Simulation summary

monoclinic O5 Sb2 (space group C2/c, no. 15) by HSE06 hybrid DFT → calculated band gap 2.41 eV; vs measured: O5 Sb2 (phase not stated): band gap = 3.0 eV (anodic passive film on the metal)